| Compound | Space group | observed | Functional | Result |
|---|---|---|---|---|
| triclinic iridium disulphide (IrS2) | P-1, no. 2 | IrS2 (Pnma): cohesive energy = 4.77 eV per atom; IrS2 (orthorhombic, Pnma): density = 8.43 g/cm³ | r²SCAN | density ρ 7.44 g cm⁻³; crystal binding energy relative to isolated atoms 4.77 eV/atom |
| orthorhombic Cu24Ge7Te | Imm2, no. 44 | - | r²SCAN | density ρ 8.82 g cm⁻³; decomposition energy (negative if stable) 56 meV/atom; crystal binding energy relative to isolated atoms 3.79 eV/atom; DOS at the Fermi level 0.24 per eV per atom |